Compound; Symmetry; Case; Theory; Remark; Result
tetragonal Ge₄SeTe₃; P4/mmm; -; GGA-PBEsol; without LO-TO splitting; top optical phonon 145 cm⁻¹
TiIn3; I4/mmm; -; MACE-MPA-0 (machine-learned potential); -; "shear modulus (Hill average) 31.23 GPa; Young's modulus (Hill average) 82.24 GPa; elastic constant C11 109.3 GPa; elastic constant C12 75.72 GPa; elastic constant C13 42.92 GPa; elastic constant C33 131.3 GPa"
orthorhombic Fe₂RuIrSr₂Ge₄; C222; -; LDA; -; net moment 0.3 μB per atom
kotulskite (PdTe); P63/mmc; -; PET-OMat-S (machine-learned potential); -; lowest optical phonon at the zone centre (negative if imaginary) 68.46 cm⁻¹
orthorhombic Zn₂BeO₃; Imm2; -; PET-MAD-S 1.6 (machine-learned potential); -; "mean lattice thermal conductivity at 300 K 24.25 W/(m K); mean lattice thermal conductivity at 300 K with a single isotope of each element 26.66 W/(m K)"
tetragonal BSi₂As; I4̄2d; -; GGA-PBEsol; -; volume 16 Å³ per atom
orthorhombic Ti₂HfSiO₈; Imm2; -; GGA-PBEsol; -; volume 10 Å³ per atom
stannite CdCu₂SiTe₄; I4̄2m; +3% biaxial strain in the (110) plane; GW (G0W0 from HSE06); -; computed smallest direct gap 0.958 eV
ScGaN2; Cm; -2% uniaxial strain along [010]; DD-r²SCANH; -; computed smallest direct gap 3.564 eV
Ge4Sn2S4TeSe; Cm; -1.5% biaxial strain in the (001) plane, other dimensions held; PET-MAD-S 1.6 (machine-learned potential); doubtful: it relaxed to a cell whose proportions differ from the given one's by over 8%; lowest optical phonon at the zone centre (negative if imaginary) 44.59 cm⁻¹
cubic AlNiMnW; F4̄3m; +3% shear strain between [001] and [110]; r²SCAN; -; "mean distance to the nearest neighbour 2.491 Å; shortest distance from Ni to its first shell of neighbours 2.488 Å; longest distance from Ni to its first shell of neighbours 2.591 Å"
cubic AlPt₄Ba; F4̄3m; -; PET-OMat-S (machine-learned potential); -; volume 20 Å³ per atom
orthorhombic Ag₂POF₅; Imm2; -; SG4; -; "mean electronic relative permittivity 2.377; long-wavelength refractive index (mean over directions) 1.542"
orthorhombic SbAsS₃; Pmn2₁; -; HSE06+D3(BJ); -; computed smallest direct gap 1.725 eV
HfZrCN; Pmn21; -; HSE; doubtful: it includes the strain energy of another functional's geometry; energy of formation -1.0 eV per atom
Ag3SeF; R3; on the lattice of Ag3SF; GGA-PBEsol; doubtful; static permittivity 14
SrB2S4; Cccm; -; GGA-PBEsol; -; mean electron mass 0.61 electron masses
DyTi2Co2; I4/mmm; -1.5% uniaxial strain along [100]; PBEsol+U+SOC; -; net moment 1.0 μB per atom
rhombohedral BaNa₄As₂; R3̄m; -; r²SCAN; -; energy of formation -0.8 eV per atom
rhombohedral BiScBa₂O₆; R3̄; -; SevenNet-0 (machine-learned potential); without LO-TO splitting; top optical phonon 645 cm⁻¹
trigonal Sc₅LaN₆; P3̄m1; -; r²SCAN; -; volume 12 Å³ per atom
monoclinic TlRbS₅; Cm; -; r²SCAN; without LO-TO splitting; top optical phonon 495 cm⁻¹
orthorhombic AuRu₂Sc₃; Cmmm; -; HSE; -; density of states within about 0.2 eV of the Fermi level 0.221 states/eV per atom
trigonal GaTaZrC; P3̄m1; -; HSE; without LO-TO splitting; top optical phonon 653 cm⁻¹
Cs3Rb5Se4; Pm; -; GGA-PBEsol; without LO-TO splitting; top optical phonon 117 cm⁻¹
B2 CoAl; Pm-3m; +2.4% shear strain between [110] and [001]; MEAM (force field); without LO-TO splitting; top optical phonon 324 cm⁻¹
Ca2HfS4; I4/mmm; -; HSE; -; "density 3.774 g/cm³; mean distance to the nearest neighbour 2.520 Å; lattice constant a 4.871 Å; lattice constant c 14.35 Å; mean distance from the Ca site to its 9 nearest neighbours 3.246 Å"
trigonal Ga₃NPSb; P3m1; -; mBEEF; -; energy of formation 0.0 eV per atom
2H-barium nickelate; P6₃/mmc; -3% uniaxial strain along [0001]; HSE; -; mean transverse strain 0.467 %
tetragonal Zn₂LaMg₂; I4/mmm; -3% biaxial strain in the (110) plane; HSE; -; volume 23 Å³ per atom
PbGe2SSeTe; I4mm; -; PET-MAD-S 1.6 (machine-learned potential); -; lowest optical phonon at the zone centre (negative if imaginary) -135.0 cm⁻¹
Cs2PtF2Br2; Pmm2; -; GGA-PBEsol; -; elastic Debye temperature 122.6 K